DFT results

Calculations on rhombohedral NiO (space group R-3m, No. 166) ((0001) biaxial strain, ε = +3%) with PW91+U yield a largest local spin magnetic moment μ_spin of 1.746 Bohr magnetons. As measured, unstrained NiO (rhombohedral, R-3m) has an ordered moment of 2 μB (for Ni, neutron diffraction).